DFT results

Compound	Method	Remark	Result
gas-phase silylation reaction SiH<sub>2</sub>I<sub>2</sub> + SiH<sub>4</sub> → SiH<sub>3</sub>SiH<sub>2</sub>I + HI	PW6B95-D3(BJ)//ωB97X-D3(BJ)	not checked against measurements	reaction enthalpy ΔH<sub>r</sub> (298 K) 73.6 kJ mol⁻¹
gas-phase reaction WOI → WI + O	optB88-vdW//PBE0-D3(BJ)	not checked against measurements	heat of reaction, ΔH, at 298 K 765.3 kJ mol⁻¹
the gas-phase reaction W(NtBu)2(OiPr)2 → W(NtBu)2(OH)(OiPr) + propene	PBE0-D3(BJ)	not checked against measurements	ΔrH(298 K) 81.6 kJ mol⁻¹; entropy of reaction at 298 K and 1 bar 189 J/(mol K)
gas-phase reaction CH3C(CH2)NC(CH3)NCCH2 → CH3C(CH2)NCCH2 + CH2CNH	PBE0-D3(BJ)	not checked against measurements	heat of reaction, ΔH, at 298 K 129.9 kJ mol⁻¹; entropy of reaction at 298 K and 1 bar 168 J/(mol K)
the gas-phase reaction AlHMe2 → AlMe + CH4	CCSD(T)//PBE0-D3(BJ)	not checked against measurements	ΔrH(298 K) 98.6 kJ mol⁻¹
the gas-phase reaction ZnH(OEt) → ZnH2 + MeCHO	CCSD(T)//PBE0-D3(BJ)	not checked against measurements	ΔrH(298 K) 113.9 kJ mol⁻¹
gas-phase oxidative addition of H<sub>2</sub> to IrCl(CO)<sub>2</sub> to form IrH<sub>2</sub>Cl(CO)<sub>2</sub>	PBE0-D3(BJ)//ωB97X-D3(BJ)	the same calculation in ωB97M-V missed its lab check on transition metals' reaction enthalpies	reaction enthalpy ΔH<sub>r</sub> (298 K) -67.3 kJ mol⁻¹
gas-phase reaction ScMe3 + H2O → ScMe2(OH) + CH4	PBE0-D3(BJ)	not checked against measurements	ΔrH(298 K) -192.0 kJ mol⁻¹; entropy of reaction at 298 K and 1 bar -21 J/(mol K)